Computed values

a La2Cu6P3(10-10) slab (P-62m, hexagonal) (18.5 Å thick) was studied in BEEF-vdW, where its density of states N(E) averaged over approximately EF ± 0.2 eV equals 0.424 states/eV per atom.

a CrTaC2(110) slab (P4/mmm, tetragonal) (10.8 Å thick) was studied in hybrid DFT (HSE06), where its density of states N(E) averaged over approximately EF ± 0.2 eV equals 0.173 states/eV per atom, its spin polarization near EF equals 39.51 % and its max. atomic spin moment ms equals 2.554 μ_B.

The (001) surface of Mn2Ni4Zn3 (C2/m) (7.4 Å film) was studied in HISS, where its density of states N(E) averaged over approximately EF ± 0.2 eV equals 0.289 states/eV per atom, its spin polarization near EF equals -7.42 % and its max. atomic spin moment ms equals 4.182 μ_B.

Ba2AgIn2 (C2/m) was studied in hybrid DFT (HSE06), where its density of states N(E) averaged over approximately EF ± 0.2 eV equals 0.506 states/eV per atom.

a TiWNi2Si2(010) slab (P2_1/m, monoclinic) (9.0 Å thick) was studied in optB86b-vdW, where its density of states N(E) averaged over approximately EF ± 0.2 eV equals 0.729 states/eV per atom.

Within PBEsol+SOC, the (010) surface of CeNbO4 (C2/c) (5.6 Å film) is found to have a density of states N(E) averaged over approximately EF ± 0.2 eV of 1.395 states/eV per atom and a max. atomic spin moment ms of 0.878 μ_B.

Within hybrid DFT (HSE06), NbGa (I4_1/amd, tetragonal) is found to have a density of states N(E) averaged over approximately EF ± 0.2 eV of 0.207 states/eV per atom.

a RhNiCuGa(110) slab (F-43m, cubic) (8.2 Å thick) was studied in hybrid DFT (HSE06) (remark: doubtful), where its density of states N(E) averaged over approximately EF ± 0.2 eV equals 0.367 states/eV per atom.